Formula & Space group & System & Functional & Remark & Result \\
\hline
ordered AlSb$_{0.75}$As$_{0.25}$ & P$\bar{4}$3m, No. 215 & substitutional beryllium impurity at the aluminum site, ordered alloy & HSE06 + a hydrogenic model with r2SCAN's band mass & spin-orbit coupling matters here, and is left out; not checked against measurements & transition level above valence band (0/-1) 0.06 eV; transition level below conduction band (0/-1) 1.37 eV \\
rhombohedral lanthanum aluminate & R$\bar{3}$c, No. 167 & substitutional beryllium impurity at the lanthanum site & HSE06 & r2SCAN misplaces the host's 4f levels; the host's gap may be too narrow; not checked against measurements & transition level above valence band (+1/-1) 0.65 eV; transition level below conduction band (+1/-1) 4.82 eV \\
cristobalite-like GeSe2 & I-42d & Ru on Ge's site & G0W0 from r2SCAN + r2SCAN+rVV10 relaxation energies & less sure for a partly filled d or f shell; not converged with the cell's size; not checked against measurements & transition level above valence band (+1/0) 0.84 eV \\
hafnium oxide & Pca2$_1$, No. 29 & substitutional aluminum impurity at the hafnium site adjacent to a substitutional silicon impurity at the hafnium site, lowest-energy configuration for each charge state & r2SCAN & not checked against measurements & transition level above valence band (-1/-3) 4.40 eV; pressure coefficient of the transition level's height above the valence band (-1/-3) 25 meV/GPa; pressure coefficient of the transition level's depth below the conduction band (-1/-3) -14 meV/GPa \\
4H-silicon carbide & - & substitutional boron impurity at the carbon site adjacent to a silicon vacancy, at the h site of Si and the k site of C, spin moment 2 μB in charge state -1 and 1 μB in charge state -2 & r2SCAN & the same atoms are lower as another defect; this method missed its lab check & transition level above valence band (-1/-2) 1.98 eV; transition level below conduction band (-1/-2) 0.63 eV \\
MgAl2O4 spinel & Fd-3m & Zr on Mg's site & r2SCAN with HSE06 band edges & less sure for a partly filled d or f shell; the host's gap may be too narrow & transition level above valence band (+2/+1) 5.35 eV; transition level below conduction band (+2/+1) 1.83 eV; transition level above valence band (+1/0) 6.53 eV; transition level below conduction band (+1/0) 0.65 eV \\
alpha-Al2O3 & R-3c & N on O's site, net spin 1 μB at charge +2 and 0 μB at charge +1 & HISS & the spin is unsure; this method missed its lab check & transition level above valence band (+2/+1) 1.76 eV; transition level below conduction band (+2/+1) 7.69 eV \\
silicon & - & substitutional germanium dopant adjacent to a substitutional selenium dopant, M$_{tot}$ = 1 μ_B at q = +1, M$_{tot}$ = 0 μ_B at q = 0 & DD-r2SCAN & - & transition level above valence band (+1/0) 0.88 eV; transition level below conduction band (+1/0) 0.27 eV \\